Pt4 Sn1 in C2/c, neutral vacant Pt site (Va_Pt) (11-fold site), 30-atom supercell, Pt-rich conditions by DFT (LDA) (remark: doubtful: it includes the strain energy of another functional's geometry) → energy of formation 1.45 eV
In3 O2 Y9 in P-3m1, neutral vacant O site (Va_O), 28 atoms per supercell, pure elements as reference by DFT-HSE06 (remark: doubtful: it includes the strain energy of another functional's geometry) → energy of formation 6.30 eV
Mo7 W5 in P2/m, neutral antisite W on the Mo sublattice (W_Mo) (site 4 of 4), 24-atom supercell, Mo-rich conditions by PET-OMat-S (machine-learned potential) → energy of formation 0.03 eV
Ti6IrGe2 in P-62m, neutral Ge-on-Ti antisite (14-fold site), 27-atom cell, from the pure elements by DFT-r2SCAN → energy of formation 0.56 eV
SnGe7Si4 in Pm, neutral H interstitial, 24-atom cell, from the pure elements by revTPSS (remark: doubtful: it includes the strain energy of another functional's geometry) → energy of formation 1.28 eV
Al7 Cu1 in P1, neutral C interstitial (C_i), 32-atom supercell, Cu-rich conditions by DFT-HSE06 (remark: doubtful: it includes the strain energy of another functional's geometry) → energy of formation 1.36 eV
Al1 Pt1 U1 in P-62m, neutral vacant Pt site (Va_Pt) (next to 6 Al and 3 U), 27 atoms per supercell, pure elements as reference by MS-B86bl (remark: doubtful: it includes the strain energy of another functional's geometry) → energy of formation 4.00 eV
V6Ge2P in P31m, neutral Ge-on-V antisite (13-fold site), 27-atom cell, from the pure elements by rev-vdW-DF2 (remark: doubtful: it includes the strain energy of another functional's geometry) → energy of formation 2.07 eV
Hf1 S2 Se2 V1, neutral vacant Hf site (Va_Hf) in a sheet, 36 atoms per supercell, pure elements as reference by DFT (LDA) (remark: doubtful: it includes the strain energy of another functional's geometry) → energy of formation 5.64 eV
Ga1 Rh7 in Fm-3m, neutral vacant Ga site (Va_Ga), 32-atom supercell, Ga-rich conditions by r2SCAN+SOC → energy of formation 3.18 eV
Ge1 Hf2 O8 Sn1 in Pmmm, neutral vacant O site (Va_O) (site 1 of 6), 24 atoms per supercell, pure elements as reference by DFT (LDA) (remark: doubtful: it includes the strain energy of another functional's geometry) → energy of formation 4.65 eV
Cs2 Ge1 Se4 in P-1, neutral vacant Se site (Va_Se) (site 1 of 3), 28 atoms per supercell, pure elements as reference by DFT-PBEsol → energy of formation 1.15 eV
In2 N4 Sc1 Y1 in C2/m, neutral antisite Sc on the In sublattice (Sc_In) (site 2 of 2), 32 atoms per supercell, pure elements as reference by PET-OMAD-S (machine-learned potential) → energy of formation -4.23 eV
Co1 Fe1 Mn1 V1 in F-43m, neutral vacant Fe site (Va_Fe), 32 atoms per supercell, pure elements as reference by PET-OMat-S (machine-learned potential) → energy of formation 2.26 eV
Al1 Cu6 Mg1 in P-6m2, neutral antisite Mg on the Cu sublattice (Mg_Cu) (site 2 of 2), 24 atoms per supercell, pure elements as reference by DFT-HSE06 (remark: doubtful: it includes the strain energy of another functional's geometry) → energy of formation 0.69 eV
Ga6Te4SeS, neutral S-on-Te antisite (site 4 of 4) in a sheet, 60-atom cell, from the pure elements by DFT-r2SCAN → energy of formation -0.63 eV
B2 V1 W2 in P4/mbm, neutral H interstitial (H_i), 30 atoms per supercell, pure elements as reference by SG4 (remark: doubtful: it includes the strain energy of another functional's geometry) → energy of formation 0.72 eV
Au3 Pt12 V1 in P4/mmm, neutral vacant Au site (Va_Au) (site 2 of 2), 32 atoms per supercell, pure elements as reference by DFT-r2SCAN → energy of formation 0.48 eV
Cd4 Se5 Te1 Zn2 in Cm, neutral vacant Zn site (Va_Zn) (next to 3 Se and 1 Te), 36 atoms per supercell, pure elements as reference by r2SCAN+D4 (remark: doubtful: it includes the strain energy of another functional's geometry) → energy of formation 3.47 eV
Pd2SnTe3Se3 in Cm, neutral Se vacancy (next to 2 Pd and 1 Sn), 27-atom cell, from the pure elements by MACE-MPA-0 (machine-learned potential) → energy of formation 0.67 eV
Cu2 Ga2 Mg1 Sc1 in P-3m1, neutral vacant Mg site (Va_Mg), 36 atoms per supercell, pure elements as reference by r2SCAN+rVV10 → energy of formation 2.04 eV
Al2 As4 In5 Sb3 in Cm, neutral vacant Sb site (Va_Sb) (next to 1 Al and 3 In), 28 atoms per supercell, pure elements as reference by DFT-PBEsol (remark: doubtful: it relaxed to a cell whose proportions differ from the given one's by over 8%) → energy of formation 2.27 eV
C2 Hf1 Zr1 in P-3m1, neutral Zr self-interstitial (Zr_i), 36 atoms per supercell, pure elements as reference by vdW-DF-cx (remark: doubtful: it includes the strain energy of another functional's geometry) → energy of formation 8.71 eV
Ge3 Si4 in R-3m, neutral Ge self-interstitial (Ge_i), 42-atom supercell, Si-rich conditions by DFT-r2SCAN → energy of formation 4.03 eV
Ti2IrAl3 in P63/mmc, neutral Ir-on-Ti antisite, 36-atom cell, from the pure elements by r2SCAN+D3(BJ)-ATM → energy of formation 0.22 eV
Hf3 Pt1 Se8 in P-3m1, neutral vacant Hf site (Va_Hf) (site 2 of 2), 36 atoms per supercell, pure elements as reference by r2SCAN+D3(BJ) → energy of formation 8.27 eV
As2 O6 Ra1 in P-31m, neutral vacant As site (Va_As), 27 atoms per supercell, pure elements as reference by OFR2 → energy of formation 10.82 eV
Ag1 Ba1 Sn1 in P4/nmm, neutral antisite Ag on the Sn sublattice (Ag_Sn), 24 atoms per supercell, pure elements as reference by PET-MAD-S 1.6 (machine-learned potential) → energy of formation 0.77 eV
As2 Hf1 S2 Zr1 in C2, neutral antisite Zr on the Hf sublattice (Zr_Hf), 30 atoms per supercell, pure elements as reference by DFT-HSE06 (remark: doubtful: it includes the strain energy of another functional's geometry) → energy of formation -0.22 eV
V3O7 in Pmmn, neutral V vacancy (8-fold site), 40-atom cell, O-rich by r2SCAN+D3(BJ) (remark: doubtful) → energy of formation 0.75 eV
Al1 Mo3 N6 W2 in P3m1, neutral vacant W site (Va_W) (site 1 of 2), 48 atoms per supercell, pure elements as reference by DFT (LDA) (remark: doubtful: it includes the strain energy of another functional's geometry) → energy of formation 1.50 eV
BaCa3Pd in Pm-3m, neutral Pd vacancy, 40-atom cell, from the pure elements by DFT-r2SCAN → energy of formation 1.51 eV